Computed values

According to RPBE on r²SCAN+rVV10 geometries, one Pd atom on suspended graphene with a V2 defect whose 4 dangling-bond atoms are exchanged alternately for N and O (remark: the same calculation in r2SCAN+rVV10 missed its lab check) has an Eb at the lowest-energy site, relative to the free atom (positive = bound) of 0.28 eV and an energy of the lowest-energy site referenced to the adatom on the pristine sheet of 0.38 eV.